Sr$_{2}$ZrRuO$_{6}$ in I4/m, tetragonal | MS2 | mean density of states in a window of roughly ±0.4 eV centred on E$_{F}$: 0.232 states/eV per atom | spin polarization near the Fermi level: -95.42 % | maximum spin magnetic moment on a single atom: 1.427 Bohr magnetons
Pt$_{2}$SSe$_{3}$ in Pm, monoclinic | optB86b-vdW | mean density of states in a window of roughly ±0.4 eV centred on E$_{F}$: 0.231 states/eV per atom
Mn2AuIn in P4/mmm | DFT-r2SCAN | mean density of states in a window of roughly ±0.4 eV centred on E$_{F}$: 0.409 states/eV per atom | maximum spin magnetic moment on a single atom: 4.037 Bohr magnetons
WMoSeTe$_{3}$ in Pm, monoclinic | RPBE | mean density of states in a window of roughly ±0.4 eV centred on E$_{F}$: 0.327 states/eV per atom
Mo$_{6}$PbS$_{8}$ in R-3, rhombohedral, -3% biaxial strain in the (0001) plane | GFN1-xTB (tight binding) | mean density of states in a window of roughly ±0.4 eV centred on E$_{F}$: 0.593 states/eV per atom | strain energy per atom: 16.68 meV per atom | average in-plane stress (tensile positive): -4.676 GPa
In2Al4N3Sb3 in P3m1 | rVV10 | mean density of states in a window of roughly ±0.4 eV centred on E$_{F}$: 0.283 states/eV per atom
μ-Ta$_{7}$Co$_{6}$, +2.25% shear strain between [0001] and [11-20] | DFT-PBEsol | mean density of states in a window of roughly ±0.4 eV centred on E$_{F}$: 1.022 states/eV per atom | strain energy per atom: 1.919 meV per atom | shear stress component: 1.972 GPa
Hf$_{5}$S$_{6}$Se$_{2}$Te$_{2}$ in Cm, monoclinic, -1% uniaxial strain along [100] | PBE+D3(BJ) (remark: doubtful) | mean density of states in a window of roughly ±0.4 eV centred on E$_{F}$: 0.128 states/eV per atom
YCr$_{5}$Fe$_{7}$ in Imm2, orthorhombic | DFT-PBE (remark: doubtful) | mean density of states in a window of roughly ±0.4 eV centred on E$_{F}$: 1.089 states/eV per atom | spin polarization near the Fermi level: -4.81 % | maximum spin magnetic moment on a single atom: 1.846 Bohr magnetons
W$_{3}$HfS$_{8}$ in P-6m2, hexagonal, -1% biaxial strain in the (0001) plane | PBE+D3(BJ) | mean density of states in a window of roughly ±0.4 eV centred on E$_{F}$: 0.110 states/eV per atom | strain energy per atom: 3.283 meV per atom | average in-plane stress (tensile positive): -2.805 GPa
Si$_{2}$CGe in Cm, monoclinic | DFT-PBEsol | mean density of states in a window of roughly ±0.4 eV centred on E$_{F}$: 0.130 states/eV per atom
Ti$_{2}$GeSi$_{3}$ in P2/c, monoclinic, +2% biaxial strain in the (001) plane | DFT-r2SCAN | mean density of states in a window of roughly ±0.4 eV centred on E$_{F}$: 0.342 states/eV per atom | strain energy per atom: 10.01 meV per atom | average in-plane stress (tensile positive): 5.375 GPa
Li$_{3}$Co$_{2}$NbO$_{6}$ in C2/m, monoclinic | DFT-PBEsol | mean density of states in a window of roughly ±0.4 eV centred on E$_{F}$: 0.280 states/eV per atom | spin polarization near the Fermi level: -63.22 % | maximum spin magnetic moment on a single atom: 2.526 Bohr magnetons
RuCo$_{2}$NiSi$_{8}$ in Cmmm, orthorhombic, +2% biaxial strain in the (001) plane | DFT-PBE | mean density of states in a window of roughly ±0.4 eV centred on E$_{F}$: 0.352 states/eV per atom
TiCo$_{6}$Ge$_{6}$ in P6/mmm, hexagonal | DFT-PBEsol | mean density of states in a window of roughly ±0.4 eV centred on E$_{F}$: 0.850 states/eV per atom | maximum spin magnetic moment on a single atom: 0.000 Bohr magnetons
WMoAl$_{10}$ in P312, trigonal | DFT (LDA) | mean density of states in a window of roughly ±0.4 eV centred on E$_{F}$: 0.187 states/eV per atom
ScNi$_{6}$AsP$_{3}$ in P-6m2, hexagonal | SCAN | mean density of states in a window of roughly ±0.4 eV centred on E$_{F}$: 0.510 states/eV per atom
B$_{6}$N$_{5}$As in Amm2, orthorhombic | rev-vdW-DF2 | mean density of states in a window of roughly ±0.4 eV centred on E$_{F}$: 0.085 states/eV per atom
PbSi3C3Sn in P3m1, -3% uniaxial strain along [11-20] | rev-vdW-DF2 (remark: doubtful: the cells may differ in a second way, such as a distortion that only some of them made, so their differences needn't come from the stated change) | mean density of states in a window of roughly ±0.4 eV centred on E$_{F}$: 0.193 states/eV per atom | strain energy per atom: 6.086 meV per atom
NbCo$_{4}$Ni$_{3}$Si$_{4}$ in Pm, monoclinic | DFT-r2SCAN | mean density of states in a window of roughly ±0.4 eV centred on E$_{F}$: 0.733 states/eV per atom
Co2Ti2NiCuAl6 in Pmm2 | DFT-PBEsol | mean density of states in a window of roughly ±0.4 eV centred on E$_{F}$: 0.689 states/eV per atom
NbZr$_{3}$O$_{8}$ in I4/mmm, tetragonal | DFT-r2SCAN (remark: doubtful) | mean density of states in a window of roughly ±0.4 eV centred on E$_{F}$: 0.340 states/eV per atom
Ta$_{3}$NbCr$_{2}$N$_{6}$ in Pm, monoclinic, no spin | DFT-PBE | mean density of states in a window of roughly ±0.4 eV centred on E$_{F}$: 0.603 states/eV per atom | total energy with respect to the ferromagnetically initialized calculation: 146.1 meV per Cr atom
Sc$_{2}$TeSe in P3m1, trigonal, +0.8% biaxial strain in the (0001) plane | vdW-DF2 (remark: doubtful: the average over energy may be far from the value at the Fermi level itself, and can even change the other way) | mean density of states in a window of roughly ±0.4 eV centred on E$_{F}$: 0.614 states/eV per atom
Tl2Ba2CuO6 in Cmce | AM05 | mean density of states in a window of roughly ±0.4 eV centred on E$_{F}$: 0.144 states/eV per atom
W$_{2}$CrOsO$_{12}$ in Imm2, orthorhombic | DFT-PBEsol | mean density of states in a window of roughly ±0.4 eV centred on E$_{F}$: 0.281 states/eV per atom
Zr$_{10}$Al$_{7}$ in P-31m, trigonal | BLYP | mean density of states in a window of roughly ±0.4 eV centred on E$_{F}$: 1.002 states/eV per atom
Hf2NbN3 in I4/mmm | r²SCAN+rVV10 (remark: doubtful) | mean density of states in a window of roughly ±0.4 eV centred on E$_{F}$: 0.348 states/eV per atom
NbRuCo$_{2}$ in Pmm2, orthorhombic, +1% uniaxial strain along [100], other dimensions held | DFT-PBE | mean density of states in a window of roughly ±0.4 eV centred on E$_{F}$: 1.160 states/eV per atom | strain energy per atom: 1.299 meV per atom | longitudinal stress in uniaxial tension (+) or compression (−): 3.188 GPa
NiPtAg$_{2}$Cu$_{4}$ in P4/mmm, tetragonal, -1.2% biaxial strain in the (001) plane | DFT-r2SCAN | mean density of states in a window of roughly ±0.4 eV centred on E$_{F}$: 0.369 states/eV per atom
MnTe (manganese telluride) in Fm-3m, cubic, spins ferromagnetic | DFT-PBE | mean density of states in a window of roughly ±0.4 eV centred on E$_{F}$: 0.653 states/eV per atom | spin polarization near the Fermi level: -22.56 % | maximum spin magnetic moment on a single atom: 4.228 Bohr magnetons; vs measured: MnTe (NiAs type, P63/mmc): ordered moment 5 μB (for Mn)
CuCrTiS4 in Imma, -0.5% biaxial strain in the (100) plane | DFT-r2SCAN | mean density of states in a window of roughly ±0.4 eV centred on E$_{F}$: 0.154 states/eV per atom | spin polarization near the Fermi level: 20.58 % | maximum spin magnetic moment on a single atom: 2.966 Bohr magnetons | strain energy per atom: 0.586 meV per atom | average in-plane stress (tensile positive): -0.922 GPa